Calculated properties

| Compound | Case | Method | DOS near EF (about ±0.4 eV) [states/eV per atom] | Spin polarization near the Fermi level [%] | Total spin moment ms of the cell [Bohr magnetons] | Largest single-site spin moment (m_max) [Bohr magnetons] |
|---|---|---|---|---|---|---|
| magnetite (iron(II,III) oxide) | P at the O position, doped with 12.5% phosphorus | GGA-PBEsol | 0.828 | -73.20 | 17 | 3.687 |